Computed values

Task: estimate the hybrid DFT (HSE06) result for MgSeF (space group C2/m, #12).
Answer: formation energy from the elements -2.1 eV per atom

Task: estimate the rev-vdW-DF2 result for ordered In0.25Al0.75As (space group P3m1, #156).
Answer: formation energy from the elements -0.4 eV per atom

Q: What does hybrid DFT (HSE06) give for CaTeF6 (space group C2/m, #12)?
A: The formation energy from the elements is -2.8 eV per atom.

Task: estimate the TPSS result for V4InGeN2 (space group P-6m2, #187) (remark: doubtful: it includes the strain energy of another functional's geometry).
Answer: formation energy from the elements -0.7 eV per atom

Q: What does DFT (PBEsol) give for MnSi2 (space group Fm-3m)?
A: The formation energy from the elements is -0.1 eV per atom.

Task: estimate the PBEsol+D3(BJ) result for ordered Mg0.875Cd0.125O (space group Pmmm, #47) (remark: doubtful: it includes the strain energy of another functional's geometry).
Answer: formation energy from the elements -2.8 eV per atom

Q: What does DFT (r2SCAN) give for Pt4Zn6LiAu (space group I4/mmm, #139)?
A: The formation energy from the elements is -0.5 eV per atom.

Task: estimate the hybrid DFT (HSE06) result for La6SbAs2Te3 (space group C2/m, #12).
Answer: formation energy from the elements -1.8 eV per atom

Task: estimate the DFT (r2SCAN) result for HfCuGe (space group P-6m2, #187).
Answer: formation energy from the elements -0.4 eV per atom

Q: What does MACE-MPA-0 (machine-learned potential) give for PbZn3TeSe2S (space group Pm)?
A: The formation energy from the elements is -0.5 eV per atom.

Task: estimate the optB88-vdW result for NaSrAs (space group F-43m, #216).
Answer: formation energy from the elements -1.0 eV per atom

Q: What does mBEEF give for Cd3SnSe4 (space group I-42m, #121)?
A: The formation energy from the elements is -0.5 eV per atom.

Task: estimate the DFT (r2SCAN) result for MgTiAu2Si2 (space group P-6m2, #187).
Answer: formation energy from the elements -0.5 eV per atom

Task: estimate the SOGGA result for Hg3Mg2Zn2Se7 (space group P1, #1) (remark: doubtful: it includes the strain energy of another functional's geometry).
Answer: formation energy from the elements -0.6 eV per atom

Q: What does DFT (r2SCAN) give for Pt2Cl5F3 (space group Cm, #8)?
A: The formation energy from the elements is -0.9 eV per atom.

Q: What does DFT (LDA) give for Au8SeF6 (space group R-3, #148) (remark: doubtful: it includes the strain energy of another functional's geometry)?
A: The formation energy from the elements is -0.5 eV per atom.

Task: estimate the DFT (PBEsol) result for LiZnNO4 (space group I-4).
Answer: formation energy from the elements -1.0 eV per atom

Task: estimate the hybrid DFT (HSE06) result for BeHg2MgTe4 (space group I-4, #82).
Answer: formation energy from the elements -0.5 eV per atom

Q: What does hybrid DFT (HSE06) give for RuGa3 (space group P42/mnm, #136)?
A: The formation energy from the elements is -0.5 eV per atom.

Task: estimate the DFT (PBEsol) result for Ta3Al5 (space group Cmmm).
Answer: formation energy from the elements -0.2 eV per atom

Task: estimate the OFR2 result for CdZn3S2Se2 (space group Amm2).
Answer: formation energy from the elements -0.8 eV per atom

Task: estimate the r²SCAN+rVV10 result for Sn2MoS3Te3 (space group P3m1, #156).
Answer: formation energy from the elements -0.3 eV per atom

Q: What does DFT (r2SCAN) give for NbV2Mn3Al6 (space group Imm2, #44)?
A: The formation energy from the elements is -0.2 eV per atom.

Task: estimate the PET-OMat-S (machine-learned potential) result for NaLiZnPbSe4 (space group Pc, #7).
Answer: formation energy from the elements -0.7 eV per atom

Task: estimate the hybrid DFT (HSE06) result for NbMoN (space group P4/nmm, #129).
Answer: formation energy from the elements -0.9 eV per atom

Q: What does DFT (r2SCAN) give for SrCdO2 (space group P4/mmm, #123)?
A: The formation energy from the elements is -2.1 eV per atom.

Q: What does MACE-MPA-0 (machine-learned potential) give for LaYCu2O6 (space group R32)?
A: The formation energy from the elements is -2.1 eV per atom.

Task: estimate the DFT (PBEsol) result for MgCd2HgS2Se2 (space group Pm, #6).
Answer: formation energy from the elements -0.7 eV per atom

Q: What does DFT (PBEsol) give for Co4Ni6CuAg (space group I4/mmm)?
A: The formation energy from the elements is 0.1 eV per atom.

Task: estimate the DFT (LDA) result for Sr2CaAu3Si6 (space group C2/m, #12).
Answer: formation energy from the elements -0.4 eV per atom

Q: What does hybrid DFT (HSE06) give for Ni5As (space group Cmmm) (remark: doubtful)?
A: The formation energy from the elements is -0.2 eV per atom.

Task: estimate the hybrid DFT (HSE06) result for YZnNiPb2 (space group I-4m2, #119).
Answer: formation energy from the elements -0.1 eV per atom